HfRh (space group Pm-3m) / r²SCAN / modulus of rigidity (G) 20 GPa / Young's modulus E 58 GPa